monoclinic ordered In0.6Al0.4P (C2/m), Cd_Al defect, 1 out of 6 by DFT (LDA) => DOS within ~0.4 eV of EF 0.463 states/eV per atom
tetragonal Zr2ZnAl (I4/mmm), (100) face, 4.3-Å-thick slab by r2SCAN+SOC => work function Φ 3.56 eV
Rb2TiBrCl5 (I4mm) by DFT-HSE06 => theoretical density 2.936 g/cm³, mean NN distance 2.642 Å, unit-cell parameter a 7.239 Å, cell length c 10.28 Å, ⟨dNN⟩ for Br 2.532 Å, ⟨dNN⟩ for Cl 2.335 Å
monoclinic Zr5NbB5 (C2/m) by DFT-HSE06 => DOS within ~0.4 eV of EF 0.364 states/eV per atom
monoclinic ordered Hg0.4Zn0.6Se0.6Te0.4 (Cm), Mg_Zn defect (site 1 of 3), 1 out of 9 by DFT-PBEsol => substitution energy E_sub -0.77 eV
hexagonal Y2Fe3Si (P6_3/mmc), (10-10) face, 4.4-Å-thick slab by PBEsol+DMFT => highest long-lived on-site d-electron moment in the paramagnetic (PM) phase 2.322 μB, largest instantaneous d-electron local moment 2.569 μB
monoclinic Cs2Pb2STe2 (C2/m), (010) face, 5.2-Å-thick slab by DFT-HSE06 => ionisation energy 3.78 eV
monoclinic Hf3Rh2CuGaAl2 (Cm) by DFT-r2SCAN (remark: doubtful: the average over energy may be far from the value at the Fermi level itself, and can even change the other way) => DOS within ~0.4 eV of EF 0.333 states/eV per atom
cubic ZrMoZn4 (F-43m) by DFT-HSE06 (remark: doubtful: the average over energy may be far from the value at the Fermi level itself, and can even change the other way) => DOS within ~0.4 eV of EF 0.403 states/eV per atom
monoclinic Sc2V3O8 (C2/m), (100) face, 14.9-Å-thick slab by DFT-HSE06 => theoretical E_gap 1.45 eV
orthorhombic ordered Cd0.75Zn0.25Se0.75Te0.25 (Pmm2), V_Cd (q = 0) defect (site 3 of 3), supercell size: 32 atoms, reference: pure elements by DFT-r2SCAN => defect formation energy 3.59 eV
Sc2Ir5P2 (P4/mmm), Ag substituting for Ir (14-fold site), 1 in 20 by DFT-r2SCAN => unit-cell parameter a 4.024 Å, cell length c 8.416 Å, mean dopant-site bond length (CN = 14) 2.907 Å, volume change per atom 0.708 %
monoclinic WRu2 (C2/c) by DFT-r2SCAN => DOS within ~0.4 eV of EF 0.758 states/eV per atom
monoclinic ZnPVO5 (C2/c), P_V (q = 0) defect, supercell size: 32 atoms, reference: pure elements by DFT-PBEsol (remark: doubtful: the cell's symmetry or starting geometry may have kept it from a lower structure) => defect formation energy 4.50 eV
rhombohedral VW8Mo4 (R-3m), (10-11) face, 11.4-Å-thick slab by DFT-PBEsol => work function Φ 4.17 eV
rhombohedral La2Sc (R32), Sr_La defect (next to 6 La and 6 Sc), 1 out of 16 by r2SCAN+SOC (remark: doubtful: it includes the strain energy of another functional's geometry) => substitution energy E_sub 0.64 eV
Tl2MnSnCl6 (R-3) by OFR2 (remark: not the ground state) => highest spin moment of any atom 4.441 μB
Bi3Sb3Se2Te7 (P3m1), S substituting for Te (site 7 of 7), 1 in 21 by PET-MAD-S 1.6+D3(BJ) (machine-learned potential) => substitution energy E_sub -0.23 eV
tetragonal CaSc2Pt3 (P4/mmm), (101) face, 12.4-Å-thick slab by DFT-r2SCAN (remark: doubtful) => DOS within ~0.2 eV of EF 0.581 states/eV per atom
orthorhombic BaIrP (Cmce) by DFT-PBEsol => DOS within ~0.4 eV of EF 0.456 states/eV per atom, modulus of rigidity (Hill average) 35.12 GPa, VRH-averaged elastic modulus E 93.22 GPa, Poisson's ratio (Voigt–Reuss–Hill average) 0.327, polycrystalline P-wave velocity 4.063 km s⁻¹, shear sound speed (polycrystalline) 2.058 km s⁻¹
tetragonal YTi2S4I (P4/mmm), (101) face, 8.3-Å-thick slab by DFT-r2SCAN (remark: doubtful: the cells may differ in a second way, such as a distortion that only some of them made, so their differences needn't come from the stated change) => work function Φ 4.78 eV
Sr2InReO6 (P21/c), (010) surface, 8.6 Å film by BLYP (remark: doubtful: it includes the strain energy of another functional's geometry) => surface energy per unit area 0.99 J m-2
CsC2N5 (C2/c), (001) surface, 9.0 Å film by r2SCAN+SOC => conduction band minimum below the vacuum level 1.99 eV
rhombohedral MgFeCo3O8 (R-3m), Xe_i (q = 0) defect, supercell size: 26 atoms, reference: pure elements by DFT-PBEsol => defect formation energy 5.38 eV